r²SCAN run on Co→Al substitution (Co in place of Al) at the Σ3 (111)[1-10] symmetric tilt GB in CsCl-structure RuAl, substituting on the most open Al site, one solute atom per 0.62 nm² (remark: not checked against measurements) finished: segregation energy relative to a substitutional site in bulk RuAl (negative = favorable segregation) = 0.07 eV